## Ba2Cu2HfSe3S2 [C2/m]
HSE results
remark: doubtful: it includes the strain energy of another functional's geometry
energy of mixing from Ba2Cu2HfS5 and Ba2Cu2HfSe5 in the C2/m structure: 4.785 meV/atom